Compound & Symmetry & Functional & Bulk modulus K [GPa] \\
\hline
Bi$_{3}$InTe$_{4}$ & R-3m, no. 166 & r2SCAN+rVV10 & 34 \\
Pt$_{6}$AuSn & Fm-3m, no. 225 & r2SCAN & 228 \\
BaRh$_{2}$Ga$_{2}$ & I4/mmm, no. 139 & r2SCAN & 56 \\
Ca$_{3}$Ni$_{2}$Zn$_{2}$P$_{4}$ & P-3m1, no. 164 & r2SCAN & 84 \\
LaSb3O9 & Cmcm & r2SCAN+D4 & 153 \\
Hf$_{5}$TiC$_{5}$ & C2/m, no. 12 & r2SCAN & 217 \\
ZrAl8C7 & R-3m & r2SCAN & 179 \\
Ti$_{3}$MnFe$_{2}$Co$_{2}$ & R-3m, no. 166 & r2SCAN & 163 \\